compound  space group  functional  formation energy [eV per atom]
Cs3AlO3  P2_1/c  r2SCAN+rVV10  -2.16
LaNb7O19  P321  r2SCAN+rVV10  -3.05